rev-vdW-DF2 predicts that the band of the symmetric C-H stretch of CH3 bonded to N (4 modes per cell) at the reacting site before the step O-H* + O-Hf(C5H5)(NMe2)2* → (O)2Hf(C5H5)(NMe2)* + HNMe2 (earlier: HfCp(NMe2)3 binds at O-H and loses NMe2 as HNMe2) on amorphous SiO2 with 4.1 OH/nm² (A_cell = 1.5 nm²) (remark: such values missed their lab check in r2SCAN+rVV10; one small patch, and a learned potential made the glass) has an ω_harm (intensity-weighted mean) of 2868 cm-1. r2SCAN + SOC predicts that CaAu2Si2 in I4/mmm (structure optimized with r2SCAN) has a product of bulk resistivity and electron mean free path for current along a, with constant mean free path of 16.3 ×10⁻¹⁶ Ω m², a ρ₀λ product along c (constant mean free path approximation) of 13.5 ×10⁻¹⁶ Ω m² and a ρλ (constant λ, from direction-averaged σ) of 15.2 ×10⁻¹⁶ Ω m². PBE0-D3(BJ)//ωB97X-D3(BJ) predicts that the gas-phase dissociative electron attachment e⁻ + Sn(NMe2)2 → Sn(NMe2) + NMe2⁻ (remark: not checked against measurements) has a reaction threshold energy from thermochemistry at 0 K of 2.01 eV. PBEsol at r2SCAN's lattice gives a H interstitial paired with an O atom occupying a F lattice site in CaF2 in Fm-3m (charge 0, C3v symmetry, local vibrational mode: the highest of 2, mainly a stretch of O-H) a mode frequency (harmonic) of 3621 cm-1. PBEsol (partly with r2SCAN force constants) + T-matrix and Boltzmann transport predicts that a Se atom occupying an As lattice site in zinc-blende BAs (net charge +1 per defect, number density 1 x 10^20/cm^3, scattering by free charge carriers excluded) (remark: the same calculation in r2SCAN missed its lab check on dopants that give free carriers) has a drop in κ_lat at T = 300 K of 40 % and an increase in inverse thermal conductivity at 300 K of 0.52 m K/kW. optB88-vdW//rev-vdW-DF2 gives the reaction CH3O* → CH3* + O* on Si-terminated tetragonal WSi2(112) (remark: not checked against measurements; the surface itself rearranges) a reaction energy at infinite separation of the adsorbed species of -1.03 eV. CCSD(T)//ωB97X-D3(BJ) gives the dissociation of an isolated ZrClBr3 molecule into ZrBr3 and Cl⁻ upon capture of a free electron (remark: not checked against measurements) a reaction threshold energy from thermochemistry at 0 K of 1.35 eV. RPBE//rev-vdW-DF2 predicts that the reaction Ru(CH2CHCH2)2(cod)* → Ru(CH2CHCH2)(cod)* + CH2CHCH2* on Ru(0001) (cod: 1,5-cyclooctadiene) (remark: it probably has a faster way to split; only an estimate, as no saddle converged; the reactant is unbound in this method, so this means little) has an ETS − EIS, with the adsorbed reactant as initial state of 0.44 eV. HISS predicts that an Ag atom occupying a Ga lattice site in alpha-GaN (net spin moment: 1 μB for charge -1, 0 μB for charge -2, metastable defect configuration for charge -1) (remark: such values missed their lab check) has an E(q = -1, Req of q = -2) − E(q = -1, Req of q = -1) of 0.50 eV, a HR factor, q = -1, starting at the q = -2 geometry of 8.9, a ħω_eff, charge state q = -1, along the -1/-2 configuration coordinate of 48 meV, an E(q = -2, Req of q = -1) − E(q = -2, Req of q = -2) of 0.52 eV, a HR factor, q = -2, starting at the q = -1 geometry of 9.2 and a ħω_eff, charge state q = -2, along the -1/-2 configuration coordinate of 49 meV. LAK on r2SCAN geometries predicts that interstitial H (charge 0; as H on metal; nearest metals Zn at 1.8 Å, Ga at 2.4 Å, Ga at 2.6 Å, Ga at 3.1 Å and Ga at 3.3 Å) in amorphous InGaZnO_x (In/Ga/Zn molar ratio 1/3/2) (remark: not checked against measurements; a learned potential made the glass; this form is never the stable one in HSE06) has an rms width of the whole ESR spectrum from In, Ga and H hyperfine coupling of 19.5 mT, a second-moment width √M2 of the full In, Ga and H ESR hyperfine envelope omitting the nucleus with the largest share of M2 of 2.5 mT and a spin participation number divided by the number of atoms in the cell (N ≈ 170) of 0.029. DFT-HSE06 gives a P interstitial in GaAl7N8 in Cm (alloy with an ordered atomic arrangement) (remark: this charge state isn't settled) a minimum P–N interatomic distance in charge state +5 of 1.65 Å, a minimum P–N interatomic distance in charge state +3 of 1.72 Å, a minimum P–N interatomic distance in charge state 0 of 1.62 Å and a minimum P–N interatomic distance in charge state -1 of 1.70 Å. detailed balance with unit sticking on optB88-vdW//rev-vdW-DF2 predicts that SiI4 adsorbed on CsCl-type RuSi(110) with Ru/Si termination (remark: the same calculation in rev-vdW-DF2 missed its lab check on binding energies; a pose with a barely broken bond is lower; some starts fell apart, so it may be short-lived) has a log10 of the rate constant for desorption in s⁻¹ at 200 °C of 3.1, a log10 of the rate constant for desorption in s⁻¹ at 300 °C of 5.4 and a log10 of the rate constant for desorption in s⁻¹ at 400 °C of 7.0. HSE06 + one-dimensional multiphonon theory gives a vacancy of Si in Si2N2O in Cmc21 (net spin 1 μB at charge +1 and 0 μB at charge 0) (remark: near or past the s-wave limit, so it only shows fast capture; such values missed their lab check badly, and real capture can be far faster) a direct NMP hole capture cross section, 300 K, charge state 0 of 1.7e-14 cm², a direct NMP hole capture cross section, 150 K, charge state 0 of 2.2e-14 cm², a direct NMP hole capture cross section, 450 K, charge state 0 of 1.4e-14 cm², a direct multiphonon rate coefficient for hole capture at T = 300 K into the defect with initial charge q = 0 of 1.3e-07 cm³/s and a local Arrhenius activation energy of the cross-section for capturing a hole at charge 0, near 300 K of -0.01 eV. RPBE on r2SCAN+rVV10 geometries gives one Ca atom on a free-standing pristine TiS2 monolayer with the octahedral 1T structure (remark: the same calculation in r2SCAN+rVV10 missed its lab check) a binding energy at the global-minimum site with respect to the free atom, positive if bound of 4.12 eV and a relative energy of the permeation transition state (reference: isolated atom) of -0.18 eV. r2SCAN+rVV10 on rescaled rev-vdW-DF2 geometries predicts that the Ta(110) slab with a single N-for-Ta substitution at 4.6 Å depth (relaxed N position: off-site) (remark: the same calculation in rev-vdW-DF2 missed its lab check on pure metals) has a substitution energy of N for Ta (N referenced to gas-phase NH3 minus 3/2 H2, Ta to solid Ta) of 0.72 eV. transition-state theory on ωB97M(2)//PBE0-D3(BJ) predicts that the gas-phase reaction InI3 + H2S → InI2(SH) + HI (remark: not checked against measurements; the saddle lies below the separated products; the barrier from the reactants' complex may be much higher) has a log10(k_obs/s⁻¹) under pseudo-first-order conditions, 100 Pa co-reactant, 200 °C of -1.6, a log10(k_obs/s⁻¹) under pseudo-first-order conditions, 100 Pa co-reactant, 300 °C of -0.8 and a log10(k_obs/s⁻¹) under pseudo-first-order conditions, 100 Pa co-reactant, 400 °C of -0.3. DFT-r2SCAN gives the bound N–vacancy pair, with the vacancy on the Ir site, in IrAl in Pm-3m (N coordination: 4 Al + 1 Ir) (remark: the real crystal is probably full of vacancies, unlike this ideal one) a net Bader charge of nitrogen of -2.12 e and a Bader atomic volume of nitrogen of 12.5 Å^3. DFT-r2SCAN predicts that the antiphase domain boundary on (110) in ZnTe in F-43m (laterally shifted from the ideal geometry, n = 2×10²⁰ cm⁻³) (remark: not checked against measurements) has a fault energy per unit area of 1113 mJ/m². r2SCAN + Landauer transport predicts that interstitial C at the asymmetric 52.2° grain boundary (3 -4 0)/(2 -11 10) (Σ75) in fcc Cu (site ranked 2 of 70 from the most stable by a learned potential, 1.04 solute atoms per nm²) (remark: this method missed its lab check on pure metals' clean boundaries) has an additional specific resistance due to the solute of 0.097 fΩ m², a resistance-area product of 0.293 fΩ m², a mean electron reflection probability of 25.5 % and a Landauer–Büttiker conductance per unit area of 0.8701 ×10¹⁵ S/m². RPBE on rescaled PBEsol geometries predicts that the (2 -1 1) surface of NiAl in Pm-3m (unreconstructed, vicinal to Al-ended (100), lowest-energy edge termination in PBEsol at midway chemical potentials, whose least coordinated atom is Al with 6 neighbours, stoichiometric) (remark: not checked against measurements) has a workfunction of 3.97 eV. HISS predicts that a Si vacancy with added H near the interface of SiO2 on Si(001) (model 3) (depth in Si = 3.4 Å, relative to interface 1) (remark: one site in one model; shallow levels aren't counted; includes a wider rearrangement of the stack) has a stable charge state at the Si VBM of 1 e and a q at EF = E_CBM of Si of -1 e. r2SCAN with semicore states predicts that an O atom (bonded to 3 Ga at 1.84 to 1.98 Å) in a-In-Ga-O (cation ratio In:Ga = 1:2) (defect-free, melt-quenched sample 1) (remark: such values missed their lab check; a learned potential made the glass) has a NQCC C_Q for ¹⁷O of 3.96 MHz. LAK on r2SCAN geometries gives an O atom (bonded to 1 In and 2 Zn; 3.18 Å from the defect) at an O vacancy holding two H (charge 0; as two H on metals; the missing O was bonded to 2 In and 2 Zn; nearest metals Zn at 2.1 Å, In at 2.2 Å, Zn at 2.6 Å, In at 3.2 Å and Ga at 3.4 Å) in a-InGaZnO4 at a low density of 5.24 g/cm³ (remark: such values missed their lab check; a learned potential made the glass; includes a lasting rearrangement of the glass) a NQCC C_Q for ¹⁷O of 4.16 MHz. rev-vdW-DF2 gives dissociation of adsorbed CH3N(CH3)CH2CH2NCH3 into CH3N(CH3)CH2CHNCH3* and H* on Si-terminated CoSi2(111) (remark: this method missed its lab check) an ETS − EIS, with the adsorbed reactant as initial state of 1.02 eV.